Calculated properties

Li1 O6 Re1 Sr2 in No. 87 was studied in PBE, where its volume equals 12.6 Å^3/atom.
BaReO3Cl3 in P31c was studied in r2SCAN+rVV10, where its computed E_gap equals 2.84 eV.
Co5 Na4 S10 in No. 12 was studied in r2SCAN, where its S-p fraction of N(E_F) equals 61 %.
C1 Mn2 O6 Se1 in No. 7 was studied in r2SCAN+U, where its formation enthalpy equals -1.58 eV/atom.